With r2SCAN+rVV10, we obtain for Ti(OiPr)4 adsorbed on bare TiN(111), ending in Ti (coverage 0.68 per nm², intact) (remark: may include a change of the slab's magnetic state; the slab's magnetism is unchecked; the slab's magnetism is probably much exaggerated; at best metastable, as a reacted form is lower in r2SCAN+rVV10) a largest Δr(C–H) upon adsorption of 0.042 Å. With PBEsol (partly with r2SCAN force constants) + T-matrix, we obtain for a substitutional C impurity at the O site in MgO (+4 charge state, C relaxes to an interstitial-like position next to the vacated site) (remark: not checked against measurements; the defect's scattering is probably a little low; a charged defect's resonance can depend on the cell's size) a lowest resonance frequency of phonon scattering from scattering phase shifts, sharp and broad resonances alike of 4.4 THz. Calculations on a neutral Ga atom on Si's site in Si(001)-2×1 with H termination (computational cell spanning 2.36 nm^2) with HSE06-D3(BJ)//r2SCAN+rVV10 (remark: its k-points omit Γ, so the gap may be too wide) yield a computed gap of the thin slab with its surface states (with Ga in the top atomic layer, without that site's H) of 1.74 eV, a highest occupied level of the slab (with Ga in the top atomic layer, without that site's H, relative to vacuum) of -5.16 eV and a lowest unoccupied level of the slab (with Ga in the top atomic layer, without that site's H, relative to vacuum) of -3.43 eV. With HSE, we obtain for B on Si's site next to a vacancy of O in Si2N2O [Cmc21] (in its lowest form at each charge) (remark: the supercell may bias an open shell's anisotropy; it may have changed its form; not checked against measurements) an ε(0/-1) − E_VBM at -2% biaxial (001) strain of 3.864 eV. Calculations on the aqueous deprotonation reaction [Pb(H2PO4)(H2O)4]⁺ → [Pb(HPO4)(H2O)4] + H⁺ (ligand, in any protonation state: phosphate) with ωB97M-V/SMD//B3LYP-D4 with no outer waters and a literature proton hydration energy (remark: this method missed its lab check; the method's mean absolute error on like measurements is 4.1 log units) yield a pK_a at 25 °C of 3.2 and a standard reaction free energy ΔG° at 25 °C of 18.0 kJ/mol. Calculations on Si-Ge bond breaking by acid hydrolysis (H3O⁺, aqueous) in the SiH(OH)2-GeH3 cluster model of SiGe (3 extra explicit H2O, [etchant] = 1 M, direct route, no adduct) with LC-ωPBE-D3(BJ)/SMD//B3LYP-D4 (remark: this method missed its lab check; the change with temperature is unreliable; probably too high, as the hydronium must stay beside the bond; ωB97M-V's barriers for Ge and SiGe are far above those from measured etch rates) yield a base-10 logarithm of the per-bond Eyring rate in s⁻¹ at 80 °C and an etchant concentration of 1 mol L⁻¹ of -9.4 and a base-10 logarithm of the per-bond Eyring rate in s⁻¹ at 160 °C and an etchant concentration of 1 mol L⁻¹ of -7.2. Calculations on an O atom (bonded to 1 Ga at 1.84 Å and 2 Zn at 1.89 to 1.92 Å; 2.7 Å from the defect's centre; 1.4 Å into the amorphous InGa3Zn2O8 from the interface) at a Ga vacancy with added H (charge -2; 1.6 Å into the amorphous InGa3Zn2O8 from the interface) in a stack of amorphous Al2O3 on an amorphous InGa3Zn2O8 substrate with r2SCAN ΔSCF on HSE06 geometries (remark: atoms' shifts narrowly missed their lab check; one small model of the interface; includes a wider rearrangement of the stack; atoms move off their sites) yield a ΔBE(O 1s) vs. the interior mean of defect-free amorphous InGa3Zn2O8 of -1.38 eV. With ωB97M-V/SMD//B3LYP-D4, we obtain for the aqueous cleavage of the Ge-O bond of Ge(GeH3)3-OGeH3 (a cluster model of germanium's native oxide) by acid hydrolysis with H3O⁺ (with 3 extra explicit water molecules and 1 M etchant, via an associative route) (remark: this method missed its lab check; rough, as its top isn't a saddle) a gas-phase electronic energy term in the Gibbs free energy barrier ΔG‡ at 25 °C of -33.6 kJ/mol, a solvation contribution to the Gibbs free energy of activation (implicit solvent, 25 °C) of -2.6 kJ/mol, a ZPE contribution to ΔG‡ at 25 °C of 8.2 kJ/mol, a finite-temperature enthalpy correction to the Gibbs free energy barrier (without ZPVE) at 25 °C of 0.1 kJ/mol and an activation entropy term −TΔS‡ at 25 °C of 57.3 kJ/mol. With PBEsol ΔSCF on r2SCAN+rVV10 geometries, we obtain for an F atom (bonded to Hf of the surface; accepting an H bond from N; one of 2 alike) of reacted ClF3 (split into ClF (with no bond to the surface) and 2 × F (on Hf)) on aminated m-HfO2(001) with 3.8 bridging NH2/nm² and 3.8 bridging OH/nm² (θ = 0.95 nm⁻²) (remark: its lab check passed, but had no case like this; the surface is metastable, as it has a lower form; other products may be lower) a F 1s BE (vs. E_vac of the adsorbate-free surface, one-point calibration to experiment) of 688.10 eV. With r2SCAN on HSE06 geometries, we obtain for a substitutional Zn impurity at the Al site in AlN (charge 0, spin 1/2, about C3v symmetry, nucleus: N with 3 Al at 1.85 to 1.89 Å and 1 Zn at 1.97 Å, 3.3 Å from the atom with the most spin, mean of 3 alike) a ¹⁴N NQCC of 0.95 MHz and an atomic spin population (Voronoi partitioning) of 0.058 electrons. Calculations on interstitial H adjacent to a W-site vacancy in tungstenite (WS2) [P63/mmc] (2H polytype, at the measured lattice, charge -2, Cs symmetry, local vibrational mode: the 3rd highest of 3, a bend or wag of H across its bond to S) with HSE yield a mode frequency (harmonic) of 699 cm⁻¹. Calculations on an O atom (bonded to 1 In and 2 Ga; 2.60 Å from the defect) at an O vacancy (charge +2; the missing O was bonded to 2 In and 2 Ga; nearest metals Ga at 1.7 Å, Ga at 2.2 Å, In at 2.5 Å, In at 2.9 Å and Ga at 3.1 Å) in amorphous In-Ga oxide (In:Ga = 1:5) with r²SCAN (remark: such values missed their lab check; a learned potential made the glass; includes a lasting rearrangement of the glass) yield a ¹⁷O quadrupole coupling C_Q (eQV_zz/h) of 5.78 MHz and a η (EFG) of 0.62.